{"formula": "Mg0.8125Zn0.1875Se/Cd0.5Zn0.5Se heterojunction, (001) orientation, at the in-plane lattice constant of InP", "xc": "HSE06+SOC", "conduction-band offset (Cd0.5Zn0.5Se minus Mg0.8125Zn0.1875Se) [eV]": -0.793, "valence-band offset (Mg0.8125Zn0.1875Se minus Cd0.5Zn0.5Se) [eV]": -0.675, "calculated band gap of Mg0.8125Zn0.1875Se [eV]": 3.22, "calculated band gap of Cd0.5Zn0.5Se [eV]": 1.75}
{"formula": "AlSb0.75P0.25/AlSb heterojunction, (001) orientation, at the in-plane lattice constant of GaSb", "xc": "HSE06+SOC", "conduction-band offset (AlSb minus AlSb0.75P0.25) [eV]": 0.369, "valence-band offset (AlSb0.75P0.25 minus AlSb) [eV]": -0.101, "calculated band gap of AlSb0.75P0.25 [eV]": 1.19, "calculated band gap of AlSb [eV]": 1.46}
{"formula": "Cd0.375Hg0.625Te/CdTe heterojunction, (001) orientation, at the in-plane lattice constant of CdTe", "xc": "HSE06+SOC", "conduction-band offset (CdTe minus Cd0.375Hg0.625Te) [eV]": 0.749, "valence-band offset (Cd0.375Hg0.625Te minus CdTe) [eV]": 0.308, "calculated band gap of Cd0.375Hg0.625Te [eV]": 0.210, "calculated band gap of CdTe [eV]": 1.27}
{"formula": "Ga0.125In0.875P/In0.75Ga0.25As0.4375P0.5625 heterojunction, (001) orientation, at the in-plane lattice constant of AlP0.4375Sb0.5625", "xc": "HSE06+SOC", "conduction-band offset (In0.75Ga0.25As0.4375P0.5625 minus Ga0.125In0.875P) [eV]": -0.162, "valence-band offset (Ga0.125In0.875P minus In0.75Ga0.25As0.4375P0.5625) [eV]": -0.198, "calculated band gap of Ga0.125In0.875P [eV]": 1.40, "calculated band gap of In0.75Ga0.25As0.4375P0.5625 [eV]": 1.04}